HSE06//r²SCAN+rVV10 run on initially bare Si(100), with buckled dimers (p(2×2)), after adsorbing 10.2 Cl per nm², removal of one surface atom as SiCl3(g), 1.18 nm² cell (remark: not checked against measurements; a rebuilt layer, which a real surface needn't reach; an upper bound) finished: lowest removal energy found among the sites, with any ligands supplied by the surface = 2.36 eV
RPBE//r²SCAN+rVV10 run on W(110) surface carrying 28.3 adsorbed fluorine atoms per nm², with no termination before adsorption, removal of one surface atom as WF5(g), 0.85 nm² cell (remark: not checked against measurements; a rebuilt layer, which a real surface needn't reach; an upper bound) finished: lowest removal energy found among the sites, with any ligands supplied by the surface = 0.93 eV
RPBE//r²SCAN+rVV10 run on clean C(100)-(2×1) surface of diamond, with symmetric dimers, after uptake of 15.8 O atoms/nm², removal of one surface atom as CO2(g), 1.01 nm² cell (remark: not checked against measurements; a rebuilt layer, which a real surface needn't reach; an upper bound; r2SCAN+rVV10's magnetism here may be an artefact) finished: lowest removal energy found among the sites, with any ligands supplied by the surface = 1.90 eV
rev-vdW-DF2//r²SCAN+rVV10 run on initially bare Pt(111), after adsorbing 30.0 O per nm², removal of one surface atom as PtO2(g), 0.80 nm² cell (remark: not checked against measurements; a rebuilt layer, which a real surface needn't reach; an upper bound; r2SCAN+rVV10's magnetism here may be an artefact) finished: lowest removal energy found among the sites, with any ligands supplied by the surface = 6.57 eV
HSE06//r²SCAN+rVV10 run on rearranged form of hydroxylated hexagonal La2O3(0001), with OH, after replacing 2.5 OH per nm² by Cl, removal of one surface atom as LaCl3(g), 1.20 nm² cell (remark: not checked against measurements; an upper bound) finished: lowest removal energy found among the sites, with any ligands supplied by the surface = 6.12 eV
RPBE//r²SCAN+rVV10 run on bare TiN(100) following fluorine adsorption, 2.8 × 10¹⁴ cm⁻² F added, removal of one surface atom as TiF(g), 0.71 nm² cell (remark: not checked against measurements; an upper bound) finished: lowest removal energy found among the sites, with any ligands supplied by the surface = 6.73 eV
rev-vdW-DF2//r²SCAN+rVV10 run on OH-terminated a-InGaZnO4 with 3.4 HF/nm² adsorbed (rearranged structure), removal of one surface atom as H2O(g), 1.16 nm² cell (remark: not checked against measurements; a rebuilt layer, which a real surface needn't reach; an upper bound; one patch of a glass that a learned potential made) finished: lowest removal energy found among the sites, with any ligands supplied by the surface = 1.14 eV
r²SCAN+rVV10 run on OH-terminated a-Al2O3 with 0.9 HCl/nm² adsorbed (rearranged structure), removal of one surface atom as H2O(g), 1.11 nm² cell (remark: not checked against measurements; a rebuilt layer, which a real surface needn't reach; an upper bound; one patch of a glass that a learned potential made) finished: lowest removal energy found among the sites, with any ligands supplied by the surface = 1.37 eV
r²SCAN+rVV10 run on AlN(10-10), with one F on each top Al and one H on each top N, after adsorbing 1.1 HF per nm², removal of one surface atom as AlF3(g), 0.93 nm² cell (remark: not checked against measurements; an upper bound) finished: lowest removal energy found among the sites, with any ligands supplied by the surface = 4.26 eV
r²SCAN+rVV10 run on Ru(0001) surface carrying 11.9 adsorbed chlorine atoms per nm², with no termination before adsorption, removal of one surface atom as RuCl(g), 0.76 nm² cell (remark: not checked against measurements; an upper bound) finished: lowest removal energy found among the sites, with any ligands supplied by the surface = 6.92 eV
RPBE//r²SCAN+rVV10 run on Al(110) surface carrying 8.9 adsorbed sulfur atoms per nm², with no termination before adsorption, removal of one surface atom as Al(g), 0.90 nm² cell (remark: not checked against measurements; a rebuilt layer, which a real surface needn't reach; an upper bound) finished: lowest removal energy found among the sites, with any ligands supplied by the surface = 2.85 eV
HSE06//r²SCAN+rVV10 run on initially clean rutile TiO2(110) with 3.5 adsorbed HF molecules per nm², removal of one surface atom as TiF4(g), 1.15 nm² cell (remark: not checked against measurements; a rebuilt layer, which a real surface needn't reach; an upper bound; sensitive to the slab's thickness) finished: lowest removal energy found among the sites, with any ligands supplied by the surface = 3.95 eV
r²SCAN+rVV10 run on initially bare NiAl(110), after adsorbing 1.1 O per nm², removal of one surface atom as NiO(g), 0.92 nm² cell (remark: not checked against measurements; an upper bound) finished: lowest removal energy found among the sites, with any ligands supplied by the surface = 7.57 eV
HSE06//r²SCAN+rVV10 run on initially bare MgO(100), after adsorbing 11.4 HF per nm², removal of one surface atom as H2O(g), 1.41 nm² cell (remark: not checked against measurements; a rebuilt layer, which a real surface needn't reach; an upper bound) finished: lowest removal energy found among the sites, with any ligands supplied by the surface = 3.64 eV
HSE06//r²SCAN+rVV10 run on (0001) face of low quartz (SiO2), initially adsorbate-free and closed by Si–O–Si linkages, with HF adsorbed to an areal density of 1.4 nm⁻², removal of one surface atom as H2O(g), 1.44 nm² cell (remark: not checked against measurements; a rebuilt layer, which a real surface needn't reach; an upper bound) finished: lowest removal energy found among the sites, with any ligands supplied by the surface = 5.10 eV
rev-vdW-DF2//r²SCAN+rVV10 run on initially bare (110)-oriented InP after a surface uptake of 2.0 × 10¹⁴ HCl/cm², removal of one surface atom as InCl(g), 1.47 nm² cell (remark: not checked against measurements; an upper bound) finished: lowest removal energy found among the sites, with any ligands supplied by the surface = 2.33 eV